Calculated properties

Compound, Space group, Theory, Remark, Top optical phonon [cm-1]
TiRhAgSn, F-43m, PET-MAD-S 1.6 (machine-learned potential), without LO-TO splitting, 188
Ca2PbCl6, "P-31m, #162", rev-vdW-DF2, without LO-TO splitting, 237
Al4SiO8, C2/m, rigid-ion Morse (force field), without LO-TO splitting, 971
SmB5C, "P4mm, #99", SevenNet-l3i5 (machine-learned potential), without LO-TO splitting, 1328